DFT results

| Compound | System | Method | Remark | Surface stress fxx (x along the 6.73 Å cell edge, tensile > 0) [N/m] | Surface stress component perpendicular to the 6.73 Å axis (positive in tension) [N/m] | Absolute shear surface stress along the 6.73 Å lattice vector [N/m] |
|---|---|---|---|---|---|---|
| m-Hf0.5Zr0.5O2 (-111) slab in vacuum (P21/c, 5 cation layers) | Hf and Zr planes interleaved one by one, top and bottom faces each gaining 4 O as peroxide per 44 Å² cell | r²SCAN+rVV10 | not checked against measurements | -1.52 | -2.26 | 0.21 |